{"compound": "Co2TaGa", "space_group": "Fm-3m", "method": "r²SCAN", "K0 [GPa]": 219}
{"compound": "P63/mcm Hf5Ge3(10-10) on Pna21 CdP2(100)", "method": "r2SCAN+rVV10", "remark": "this method failed a lab check: work of separation", "interfacial work of separation [J/m2]": 2.29}
{"compound": "BaZrO₃/BaTi₀.₇₅Sn₀.₂₅O₃ interface on a (001) LaInO₃ substrate", "method": "a dielectric-dependent hybrid + SOC", "remark": "this method failed a lab check: barrier for electrons", "conduction-band edge of BaTi0.75Sn0.25O3 above that of BaZrO3 [eV]": -1.34}
{"compound": "Cu(111) deposited on scheelite-type BaWO₄(101)", "method": "r2SCAN+rVV10", "interfacial separation [Å]": 2.46}
{"compound": "Ga₀.₈₁₂₅In₀.₁₈₇₅As/In₀.₃₁₂₅Al₀.₆₂₅Ga₀.₀₆₂₅As₀.₃₇₅P₀.₆₂₅ interface on a (001) In₀.₃₇₅Al₀.₆₂₅As substrate", "method": "HSE06 + SOC", "conduction-band edge of In0.3125Al0.625Ga0.0625As0.375P0.625 above that of Ga0.8125In0.1875As [eV]": 0.445, "valence-band edge of Ga0.8125In0.1875As above that of In0.3125Al0.625Ga0.0625As0.375P0.625 [eV]": 0.554, "computed bandgap of Ga0.8125In0.1875As [eV]": 0.780, "computed bandgap of In₀.₃₁₂₅Al₀.₆₂₅Ga₀.₀₆₂₅As₀.₃₇₅P₀.₆₂₅ [eV]": 1.78}
{"compound": "rhombohedral BaSiF₆(101̄0) on a rhombohedral SrZrN₂(101̄4) substrate", "method": "r2SCAN+rVV10 with HSE06 band edges", "valence-band edge of BaSiF₆ above that of SrZrN₂ [eV]": -7.02, "conduction-band edge of BaSiF₆ above that of SrZrN₂ [eV]": 2.15}
{"compound": "trigonal CaCd₂As₂(0001)/γ-AgI(111)A interface, lattice match 2", "method": "r2SCAN+rVV10", "interfacial work of separation [J/m2]": 0.705, "shortest distance across the interface [Å]": 2.59, "interfacial dipole energy [eV]": -0.769}
{"compound": "orthorhombic CsS(011) with a cubic Fe(110) overlayer", "method": "r2SCAN+rVV10 with HSE06 band edges", "remark": "this method failed a lab check: a barrier's change between two metals on one substrate", "Schottky barrier to the conduction band [eV]": 2.56, "Schottky barrier to the valence band [eV]": 0.142}